Computed values

| Compound | Symmetry | Case | Method | Remark | Result |
|---|---|---|---|---|---|
| reaction Ti(C2H5)CpCl2* + H* → TiCpCl2* + C2H6* on Al-terminated Al3Ti(110) | - | - | r²SCAN+rVV10//rev-vdW-DF2 | this method puts whole depositions too far uphill; a bond is so stretched that an adsorbate may be little more than its pieces; may include the slab's own magnetism | surface reaction energy ΔE, each adsorbate in its own cell -1.39 eV |
| reactant complex of the gas-phase reaction MoO2Br2 + B(OH)(OSiH3)2 → MoO2(OB(OSiH3)2)Br + HBr | - | singlet; second reactant: a molecular model of boron's hydroxyl; surface modeled: silica | ωB97X-D3(BJ) | - | interatomic distance R(Mo-Br) for the bond cleaved during the reaction 2.43 Å; Mayer bond order of the Mo–Br bond broken in the reaction 0.96; interatomic distance R(H-O) for the bond cleaved during the reaction 0.97 Å; Mayer bond order of the H–O bond broken in the reaction 0.87; Mo–O distance (bond formed in the reaction) 2.47 Å; MBO of the Mo–O bond that forms in the reaction 0.17 |
| gas-phase ion-pair formation e⁻ + NiCl2(NMe3) → NiCl2⁻ + NMe3⁺ + e⁻ | - | - | ωB97M-V//ωB97X-D3(BJ) | not checked against measurements | 0 K thermochemical limit for the reaction 6.15 eV |
| single Fe atom on freestanding 1H-phase MoSe₂ monolayer with two Se vacancies on opposite faces at nearest sites | - | - | HSE06+rVV10 on r²SCAN+rVV10 geometries | not checked against measurements; assumes that the spin changes freely; leaving the opening costs more | through-plane migration barrier across the sheet from the landing site 1.78 eV |
| unimolecular gas-phase decomposition of the rearranged TaBr₅ monocation to TaBr₄ + Br⁺ | - | - | ωB97M-V//ωB97X-D3(BJ) | not checked against measurements | ΔE_diss(0 K) 5.02 eV |
| monoclinic HfO2 | P21/c | F on O's site, charge 0, spin 1/2, on the O site with 3 Hf at a mean 2.08 Å, about C1 symmetry, nucleus: Hf with 7 O at 2.05 to 2.24 Å, 3.38 Å from the atom with the most spin | r²SCAN on HSE06 geometries | - | spin-up minus spin-down electron count in the atom's Voronoi cell 0.033 electrons |
| CHCC_ads → CCC_ads + H_ads on silicon-terminated TaSi₂(101̄2) | - | - | r²SCAN+rVV10//rev-vdW-DF2 | the same calculation in rev-vdW-DF2 missed its lab check; the surface itself rearranges | forward activation barrier from the adsorbed reactant 1.37 eV |
| Zr–O bond-breaking step in the wet etching of ZrO₂ (modeled by the Zr(OH)₃-OZr(OH)₃ cluster) by aqueous HO₂⁻ with retention of the etchant's O–O bond | - | with 3 extra explicit water molecules and 1 M etchant, route where the new group first attaches to the metal | ωB97M-V/SMD//B3LYP-D4 | this method missed its lab check; the change with temperature is unreliable; the metal has fewer neighbors than in many solids, so may react far more easily than its film; the metal may hold too few waters; ωB97M-V's barriers on metals are below measured ones; forms with a further bridge, which can be much lower, were left out | Δ‡G at 80 °C (greatest increase from the reactants or any preceding local minimum) 52.4 kJ/mol; lg(k/s⁻¹) per bond from Eyring theory at 80 °C and c(etchant) = 1 mol/L 5.1 |